Computed values

At the the study of doping limits (r2SCAN, against HSE06's band edges) level, KCuNb2O6 (potassium copper niobium oxide) [C2/m, #12] shows a CBM energy minus n-type Fermi-level pinning energy of 1.42 eV.
At the r2SCAN+rVV10 level, the (211) face of La-Rh compound LaRh [Pm-3m, #221] shows a WF of 2.9 eV.
According to r²SCAN, ScAl2BC3 [P63/mmc, #194] has a total magnetic moment per atom of 0.0 Bohr magnetons per atom.
At the HSE06+D3 level, Nb2TeSe2O13 [C2, #5] shows a total magnetic moment per atom of 0.0 Bohr magnetons per atom.
According to GGA-PBEsol, HfSi3 [Cmcm] has a formation energy of -0.4 eV atom⁻¹.
At the r²SCAN level, the (100) face of Zn2BeTe3 (zinc beryllium telluride) [Imm2, #44] shows an ionization potential (semilocal DFT) of 5.35 eV and a semi-local DFT electron affinity (EA) of 3.00 eV.
According to r²SCAN, Be2PO3(BO3) [P21, #4] has a formation energy of -2.7 eV atom⁻¹.
According to r²SCAN, HfCuSiAs [P4/nmm, #129] has a mean atomic volume of 16 Å³ per atom.
According to r²SCAN, IrPt3Al4 [R3] (no spin) has a mean atomic volume of 14 Å³ per atom.
At the HSE06 level, alpha-lithium amide shows a calculated band gap of 4.9 eV.
According to r²SCAN, Pt3CuB (platinum copper boride) [Pm-3m, #221] has a ρ_calc of 15.66 g/cm^3, an E_compound − E_competing phases of 185 meV atom⁻¹, a cohesive energy E_c of 5.49 eV atom⁻¹ and a density of states at the Fermi energy of 0.09 per eV per atom.
At the GGA-PBE level, the (100) face of rock-salt scandium monoxide shows a surface energy γ of 0.9 J/m2.